Calculated properties

compound; space group; theory; electron band mass [mₑ]
Li2MoCl6; R-3, No. 148; r²SCAN+U+rVV10; 2.20